{"formula": "LaB2C", "sg": "Pbam", "xc": "DFT-r2SCAN", "⟨q_Bader⟩(La) [e]": 1.50, "⟨q_Bader⟩(B) [e]": 0.47, "⟨q_Bader⟩(C) [e]": -2.45}
{"formula": "Sr2Ag4SbAs3", "sg": "P-4m2", "xc": "DFT-r2SCAN", "⟨q_Bader⟩(Sr) [e]": 1.46, "⟨q_Bader⟩(Ag) [e]": -0.12, "⟨q_Bader⟩(Sb) [e]": -0.10, "⟨q_Bader⟩(As) [e]": -0.78}
{"formula": "Nb₂Ru₃Pt₃", "sg": "Pmmm", "xc": "DFT-r2SCAN", "⟨q_Bader⟩(Nb) [e]": 1.54, "⟨q_Bader⟩(Ru) [e]": -0.21, "⟨q_Bader⟩(Pt) [e]": -0.82}
{"formula": "BaSi₆", "sg": "Cmcm", "xc": "DFT-r2SCAN", "⟨q_Bader⟩(Ba) [e]": 1.23, "⟨q_Bader⟩(Si) [e]": -0.20}
{"formula": "C₁₃H₁₄OS", "sg": "P1̄", "xc": "r2SCAN+rVV10", "⟨q_Bader⟩(C) [e]": 0.04, "⟨q_Bader⟩(H) [e]": 0.04, "⟨q_Bader⟩(O) [e]": -1.16, "⟨q_Bader⟩(S) [e]": 0.11}
{"formula": "TlSrAlF6", "sg": "Imma", "xc": "DFT-r2SCAN", "⟨q_Bader⟩(Tl) [e]": 0.91, "⟨q_Bader⟩(Sr) [e]": 1.73, "⟨q_Bader⟩(Al) [e]": 2.64, "⟨q_Bader⟩(F) [e]": -0.88}
{"formula": "ScP₂Se₆", "sg": "R3", "xc": "r2SCAN+rVV10", "⟨q_Bader⟩(Sc) [e]": 1.78, "⟨q_Bader⟩(P) [e]": 0.42, "⟨q_Bader⟩(Se) [e]": -0.44}
{"formula": "BaCrCl₄", "sg": "C2/m", "xc": "r2SCAN+U+rVV10", "⟨q_Bader⟩(Ba) [e]": 1.63, "⟨q_Bader⟩(Cr) [e]": 1.36, "⟨q_Bader⟩(Cl) [e]": -0.75}
{"formula": "CuAg₁₂Au₃", "sg": "P4/mmm", "xc": "DFT-r2SCAN", "⟨q_Bader⟩(Cu) [e]": 0.13, "⟨q_Bader⟩(Ag) [e]": 0.08, "⟨q_Bader⟩(Au) [e]": -0.36}
{"formula": "Ag₆AuSn", "sg": "P6̄m2", "xc": "DFT-r2SCAN", "⟨q_Bader⟩(Ag) [e]": 0.01, "⟨q_Bader⟩(Au) [e]": -0.38, "⟨q_Bader⟩(Sn) [e]": 0.30}
{"formula": "LaMgAu₂Ga", "sg": "I4̄m2", "xc": "DFT-r2SCAN", "⟨q_Bader⟩(La) [e]": 1.66, "⟨q_Bader⟩(Mg) [e]": 1.55, "⟨q_Bader⟩(Au) [e]": -1.61, "⟨q_Bader⟩(Ga) [e]": 0.02}
{"formula": "Pd₃Ag₂Au₄", "sg": "C2/m", "xc": "DFT-r2SCAN", "⟨q_Bader⟩(Pd) [e]": 0.01, "⟨q_Bader⟩(Ag) [e]": 0.25, "⟨q_Bader⟩(Au) [e]": -0.14}